First-principles data

crystal; symmetry; case; method; zero-phonon line energy E_ZPL for capture of an electron by the defect with charge 0 [eV]; reorganisation energy λ for electron capture by a centre of charge 0 [eV]; average phonon energy for electron capture in charge state 0 [meV]; S (Huang–Rhys, lower bound) for e⁻ capture at q = 0; configuration-coordinate crossing-point barrier for electron capture by the 0 charge state [eV]; PL peak position for radiative electron capture by the 0 charge state [eV]
AlPS4; P-42c, No. 112; S on the Al site (SAl); r2SCAN+rVV10 with HSE06 band edges; 2.22; 0.32; 48; 6.6; 2.86; 1.90